LAK run on Ga2AlB2N5 [R3m], under 3 GPa finished: calculated band gap = 3.7 eV
DFT (r2SCAN) run on La3NbO7 [Cmcm] finished: calculated band gap = 3.3 eV; vs experiment: La3NbO7 (phase not stated): band gap = 3.9 eV (powder)
DFT (LDA) run on Al6Si5 [R-3c], under 20 GPa finished: calculated band gap = 0.2 eV
TASK run on SiSe2 (silicon diselenide) [Fd-3m] finished: calculated band gap = 0.0 eV; vs experiment: SiSe2 (phase not stated): band gap = 2.4 eV